First-principles data

1. Si: the Si(001) surface with 4 N and 2 H added, structure c7678a: r2SCAN energy relative to the starting structure -6.11 eV